Computed values

1. gas-phase ion-pair formation e⁻ + GeMeI2 → GeMeI⁺ + I⁻ + e⁻: B2GP-PLYP-D3(BJ)//ωB97X-D3(BJ) (remark: not checked against measurements) thermochemical threshold energy at 0 K 6.98 eV
2. the reaction HCOOH* → COOH* + H* on Co(0001): harmonic transition-state theory on rev-vdW-DF2 (remark: this method missed its lab check on barriers; the barrier may be far too high, as the path may not begin at the reactant's lowest pose) log10 of the forward rate constant in s⁻¹ (200 °C) 8.7, log10 of the forward rate constant in s⁻¹ (300 °C) 9.3, log10 of the forward rate constant in s⁻¹ (400 °C) 9.7, log10 of the backward rate constant in s⁻¹ (300 °C, per site at unit coverages) 5.2, log10 of the reaction probability per collision from the gas (300 °C) -1.6
3. am-InGaZnO4, O atom (bonded to 1 In and 2 Ga at 1.81 to 2.18 Å), defect-free, quenched sample 3: LAK on r²SCAN geometries (remark: such values missed their lab check; a learned potential made the glass) quadrupole coupling C_Q of ¹⁷O 5.10 MHz
4. H2S adsorbed on GaAs(100)-(2×2), ending in As dimers with one H each, coverage 0.78 per nm², intact: r²SCAN+rVV10 (remark: not checked against measurements) adsorption energy (negative if bound) -0.31 eV